First-principles data

We ran r2SCAN+rVV10 on the reaction AsH3(g) → AsH2* + H* (dissociative adsorption; AsH2 goes to the Si atom and H to the Ge atom) at the two atoms of one dimer (bare Si and bare Ge) on H/Si(001)-(2×1), H-covered everywhere but the reaction site (2.36 nm² cell) (remark: this method missed its lab check on barriers) and found that its barrier height referenced to the adsorbed state is 0.57 eV, its ΔE_TS with reactants at infinite separation as reference is -0.32 eV and its reverse activation energy is 1.93 eV.
When the reaction [C4H9S]* + Ru(dmbd)(CO)3 → [C4H9S]Ru(dmbd)(CO)2* + CO (Ru(dmbd)(CO)3 = tricarbonyl(2,3-dimethylbutadiene)ruthenium) at a full inhibitor layer of butanethiol (bound by BuSH → C4H9S* + ½ H2; 5.6 per nm²) on TiN(100) (clean surface) (1.78 nm² cell) is calculated with optB88-vdW//r2SCAN+rVV10 (remark: not checked against measurements; from a constrained structure, not a true saddle; its electronic state is in doubt; the reference layer relaxed to a lower form), the surface reaction barrier starting from the adsorbed state is 5.26 eV.
We ran optB88-vdW//r2SCAN+rVV10 on the reaction O-H* + MoO2Cl2 → O-MoO2Cl* + HCl on amorphous WO3 with 4.1 OH/nm² (model of the native oxide on W) (1.46 nm² cell) (remark: r2SCAN+rVV10 missed its lab check on barriers; a lower path may exist; one patch of a glass that a learned potential made; other bonds change too) and found that its surface reaction barrier starting from the adsorbed state is 0.48 eV and its ΔE‡ relative to the separated reactants is -0.28 eV.
When the reaction N-H* + MoCp2H2 → N-MoH(C5H5)2* + H2 (MoCp2H2 = bis(cyclopentadienyl)dihydridomolybdenum) on amorphous Si3N4 with 4.3 NH2 and 4.3 NH per nm² (1.16 nm² cell) is calculated with rev-vdW-DF2//r2SCAN+rVV10 (remark: r2SCAN+rVV10 missed its lab check on barriers; its edge-sharing tetrahedra may be unusually reactive; one patch of a glass that a learned potential made; the slab has a lower form), the surface reaction barrier starting from the adsorbed state is 2.59 eV and the ΔE‡ relative to the separated reactants is 1.83 eV.
When the reaction H(g) + F* → HF(g) (abstraction by a radical) at a surface C atom on 4H-SiC(000-1) (rest of the surface covered with H) (a neighbouring C bears H, 0.98 nm² cell) is calculated with HSE06-D3(BJ)//r2SCAN+rVV10 (remark: r2SCAN+rVV10 missed its lab check on barriers), the E_act (adsorbed reactants → TS) is 0.64 eV, the saddle-point energy relative to the reactant asymptote is 0.61 eV, the reverse barrier height measured from the adsorbed product state is 2.65 eV and the overall activation energy (maximum energy increase from any state to any later state, including desorption) is 0.64 eV.
We ran HSE06-D3(BJ)//r2SCAN+rVV10 on the ligand transfer F* + AlCl(CH3)2 → Cl* + AlF(CH3)2, which hands Cl to a top Zn atom (originally bonded to 4 F and 1 O) on (10-10) surface of fluorinated wurtzite-type ZnO, 11.9 F atoms/nm² (1.34 nm² cell) (remark: r2SCAN+rVV10 missed its lab check on barriers; a higher saddle may lie on the way; a lower path may exist; the surface is metastable, as it has a lower form) and found that its E(TS) − E(adsorbed state) is 0.33 eV, its saddle-point energy relative to the separated reactants is -1.62 eV, its activation energy of the reverse reaction, measured from the adsorbed products is 0.87 eV and its overall energy barrier, desorption included (largest energy rise from any state to any later state) is 1.65 eV.
When the etch step (*Si)SiF3 + H2O(g) → *SiH + SiF3(OH)(g) (H2O breaking the last Si-Si back bond; once the site has reacted with 2 F2) on Si(100)-(2×1):F with one F per dimer atom (1.18 nm² cell) is calculated with RPBE//r2SCAN+rVV10 (remark: r2SCAN+rVV10 missed its lab check on barriers; a higher saddle may lie on the way; the saddle covers only a later part of the step), the E_act (adsorbed reactants → TS) is 0.32 eV, the saddle-point energy relative to the separated-reactant asymptote is 0.44 eV and the overall activation energy (maximum energy rise from any state to any later state, desorption included) is 0.44 eV.
When the etch step (*O)3TiF + HF(g) → (*O)2TiF2···*OH (HF adding across the Ti-O back bond; Ti in place of the reacting Si atom) on α-cristobalite SiO2(101) at a single-silanol coverage of 4.9 groups/nm² (1.63 nm² cell) is calculated with RPBE//r2SCAN+rVV10 (remark: r2SCAN+rVV10 missed its lab check on barriers), the E_act (adsorbed reactants → TS) is 0.23 eV, the saddle-point energy relative to the separated-reactant asymptote is 0.31 eV, the reverse activation energy is 0.33 eV and the effective barrier (largest energy rise from an earlier to a later state along the pathway) is 0.31 eV.
When the reaction O-H* + Hf(OtBu)4 → O-Hf(OtBu)3* + tBuOH (Hf(OtBu)4 = tetrakis(tert-butoxo)hafnium) at a full inhibitor layer of ethanol (bound by EtOH + OH* → C2H5O* + H2O; 5.9 per nm²) on OH-terminated amorphous HfO2 (6.7 OH nm⁻²) (1.19 nm² cell) is calculated with ωB97M-V//r2SCAN+rVV10 (remark: not checked against measurements; a lower path may exist; crowded by its periodic images; from a constrained structure, not a true saddle; one patch of a glass that a learned potential made), the surface reaction barrier starting from the adsorbed state is 5.27 eV.
When the etch step CHF3(g) → CHF2 (on 1 S) + F (on 2 Mo) (CHF3 breaking its C-F bond) on monolayer MoS2, with one top S in 16 missing (1.40 nm² cell) is calculated with rev-vdW-DF2//r2SCAN+rVV10 (remark: not checked against measurements; its electronic state is in doubt), the E(TS) − E(adsorbed state) is 1.47 eV, the saddle-point energy relative to the separated reactants is 1.28 eV, the barrier for the reverse step, starting from an intermediate is 0.23 eV and the overall activation energy, taken as the largest climb from any state to a later one is 1.47 eV.
When the reaction Cl* + H* → HCl(g) (recombinative desorption; both atoms leave one Ge atom) with both atoms from the first of two neighbouring top atoms that aren't dimerised (GeH-Cl and SnH-H) on H/Ge(001)-(2×1), H-covered everywhere but the reaction site (2.56 nm² cell) is calculated with r2SCAN+rVV10 (remark: this method missed its lab check on barriers), the energy barrier is 1.91 eV and the reverse reaction barrier relative to the adsorbed product state is 0.87 eV.
We ran rev-vdW-DF2//r2SCAN+rVV10 on the reaction PH3(g) → PH2* + H* (dissociative adsorption) at the two atoms of one dimer (bare Si and bare Si) on bare Si(001)-2×1 surface with one Sn atom occupying the closest equivalent top-layer position that has no bond to the site (2.36 nm² cell) (remark: r2SCAN+rVV10 missed its lab check on barriers; the adsorbed state is at another site) and found that its barrier height referenced to the adsorbed state is 0.85 eV.
When the reaction Si-O + H2O → Si-OH + H-O of one molecule with one Si-O bond in a-Na2Si2O5 (at one 1.57 Å bond picked for a low transition state, with the attacked Si bonded to 4 O, and the leaving O to 1 Si and 3 Na at angles of 92°, 100° and 147° to the bond) is calculated with r2SCAN+rVV10 (remark: barely checked against measurements; a learned potential made the glass; other bonds change too; probably about 0.2 eV too low, to judge by coupled cluster on molecules; the search is unsure in glasses with a metal; includes the molecule's move from another atom, where it may react more easily; the attacked bond doesn't fully break), the barrier height from the molecule's lowest-energy configuration adjacent to the bond is 0.71 eV.
We ran r2SCAN+rVV10 on the etch step NF3(g) → 3 F (each on 1 Al) + N (on 1 Al and 1 N) (NF3 breaking its N-F bond) on bare AlN(10-10) (0.93 nm² cell) (remark: not checked against measurements; no saddle was found; the barrier from the intact adsorbed state is unknown) and found that its ΔE‡ relative to the initial state of the path is 0.00 eV.
When the reaction O-H* + Ru(chd)(CO)3 → O-Ru(CO)3(chd·H)* (Ru(chd)(CO)3 = tricarbonyl(1,3-cyclohexadiene)ruthenium) on amorphous Ta2O5 with 4.7 OH per nm² (1.27 nm² cell) is calculated with rev-vdW-DF2//r2SCAN+rVV10 (remark: r2SCAN+rVV10 missed its lab check on barriers; one patch of a glass that a learned potential made; the slab has a lower form), the surface reaction barrier starting from the adsorbed state is 1.38 eV and the ΔE‡ relative to the separated reactants is 0.44 eV.
When the reaction Mo(NMe2)4 → Mo(NMe2)3* + NMe2* (Mo(NMe2)4 = tetrakis(dimethylamido)molybdenum) on bare Pt(111) surface (1.07 nm² cell) is calculated with RPBE//r2SCAN+rVV10 (remark: r2SCAN+rVV10 missed its lab check on barriers; a higher saddle may lie on the way; crowded by its periodic images; its electronic state is in doubt; other bonds change too), the surface reaction barrier starting from the adsorbed state is 0.44 eV and the ΔE‡ relative to the separated reactants is 0.38 eV.
We ran rev-vdW-DF2//r2SCAN+rVV10 on the reaction [S]* + Hf(OiPr)4 → OiPr* + [S]Hf(OiPr)3* (Hf(OiPr)4 = tetraisopropoxohafnium) at a full inhibitor layer of butanethiol (bound by BuSH → C4H9* + S* + ½ H2; 2.7 per nm²) on bare W(110) surface (1.48 nm² cell) (remark: not checked against measurements; an unconfirmed saddle; its electronic state is in doubt) and found that its surface reaction barrier starting from the adsorbed state is 1.22 eV.
We ran rev-vdW-DF2//r2SCAN+rVV10 on the reaction Mo(NtBu)2(NMe2)2 → Mo(NtBu)2(NMe2)* + NMe2* (Mo(NtBu)2(NMe2)2 = bis(tert-butylimido)bis(dimethylamido)molybdenum) on a-MoO3 with 4.1 OH/nm² (Mo native oxide model) (1.46 nm² cell) (remark: r2SCAN+rVV10 missed its lab check on barriers; an electron probably moves on adsorption; from a constrained structure, not a true saddle; one patch of a glass that a learned potential made; the adsorbed molecule is an ion) and found that its surface reaction barrier starting from the adsorbed state is 0.59 eV.
We ran PBE0-D3(BJ) on r2SCAN+rVV10 geometries on the reaction Si-O + H2O → Si-OH + H-O of one molecule with one Si-O bond in a-La2Si2O7 (at one 1.62 Å bond picked for a low product, with the attacked Si bonded to 4 O, and the leaving O to 1 Si and 2 La at angles of 100° and 145° to the bond) (remark: barely checked against measurements; a learned potential made the glass; other bonds change too; probably about 0.2 eV too low, to judge by coupled cluster on molecules; the search is unsure in glasses with a metal; includes the molecule's move from another atom, where it may react more easily; a higher saddle may lie on the way) and found that its barrier height from the molecule's lowest-energy configuration adjacent to the bond is 1.09 eV.
When the reaction Ta-N + H2O → Ta-OH + H-N of one molecule with one Ta-N bond in a-Ta3N5 (at one 2.06 Å bond picked for a low transition state, with the attacked Ta bonded to 6 N, and the leaving N to 3 Ta at angles of 103° and 119° to the bond) is calculated with rev-vdW-DF2 on r2SCAN+rVV10 geometries (remark: barely checked against measurements; a learned potential made the glass; other bonds change too; probably about 0.2 eV too low, to judge by coupled cluster on molecules; the search is unsure in glasses with a metal; includes the molecule's move from another atom, where it may react more easily; the attacked bond doesn't fully break), the barrier height from the molecule's lowest-energy configuration adjacent to the bond is 0.40 eV.
We ran HSE06-D3(BJ)//r2SCAN+rVV10 on the reaction O-H* + Hf(NEtMe)4 → O-Hf(NEtMe)3* + HNEtMe (first ligand exchange) on hydroxylated monoclinic ZrO2(-111), with 2.3 terminal OH, 2.3 bridging OH and 2.3 H2O per nm² (1.33 nm² cell) (remark: r2SCAN+rVV10 missed its lab check on barriers; a higher saddle may lie on the way; the saddle covers only a later part of the step) and found that its E_a (relative to the path's starting point) is 0.18 eV, its ΔE_TS with reactants at infinite separation as reference is -1.76 eV, its reverse reaction barrier relative to the adsorbed product state is 0.66 eV and its overall activation energy, largest rise from any state to a later one, with desorption included is 0.45 eV.
When the etch step HBr(g) → Br (on 1 Co and 1 Si) + H (on 1 Co and 1 Si) (HBr breaking its H-Br bond) on bare CoSi2(111), ending in a Si-Co-Si trilayer (1.10 nm² cell) is calculated with rev-vdW-DF2//r2SCAN+rVV10 (remark: not checked against measurements), the E(TS) − E(adsorbed state) is 0.12 eV, the saddle-point energy relative to the separated reactants is -0.11 eV and the reverse activation energy is 1.55 eV.
When the reaction Si-N + NH3 → Si-NH2 + H-N of one molecule with one Si-N bond in amorphous Hf2Si2O5N2 (at one 1.78 Å bond picked for a low transition state, with the attacked Si bonded to 2 O and 2 N, and the leaving N to 1 Si and 3 Hf at angles of 98°, 112° and 136° to the bond) is calculated with r2SCAN on r2SCAN+rVV10 geometries (remark: barely checked against measurements; a learned potential made the glass; other bonds change too; probably about 0.2 eV too low, to judge by coupled cluster on molecules; the search is unsure in glasses with a metal; the highest of 2 saddles; includes the molecule's move from another atom, where it may react more easily; a higher saddle may lie on the way), the barrier height from the molecule's lowest-energy configuration adjacent to the bond is 0.39 eV.
When the reaction O-H* + SiMe3(NMe2) → O-SiMe3* + HNMe2 (first ligand exchange) on GaN(0001), with OH on three in four of the top Ga atoms and H2O on the rest (1.05 nm² cell) is calculated with HSE06-D3(BJ)//r2SCAN+rVV10 (remark: r2SCAN+rVV10 missed its lab check on barriers; a lower path may exist; the polar slab has an unscreened field), the barrier height referenced to the adsorbed state is 1.36 eV, the ΔE_TS with reactants at infinite separation as reference is 0.69 eV, the reverse reaction barrier relative to the adsorbed product state is 1.67 eV and the overall activation energy, largest rise from any state to a later one, with desorption included is 1.36 eV.